| Formula | Space group | Method | p-type pinning level above the G0W0 valence band edge [eV] | n-type pinning energy below the G0W0 conduction band minimum [eV] |
|---|---|---|---|---|
| Zn$_2$CaP$_2$ | P$\bar{3}$m1 | r2SCAN for the defects, against the other code's G0W0 band edges | -0.45 | 0.04 |